[r2SCAN] Mn impurity at the (11-24) symmetric tilt boundary with [1-100] tilt axis in hexagonal close-packed Ru, solute on the roomiest Ru site, 0.65 nm² of boundary per solute atom (remark: this method missed its lab check): segregation energy relative to a substitutional site in bulk Ru (negative = favorable segregation) = -0.40 eV